Calculated properties

Crystal; Functional; Volume [Å³/atom]
tetradymite-type Bi2SeTe2; rev-vdW-DF2; 33.9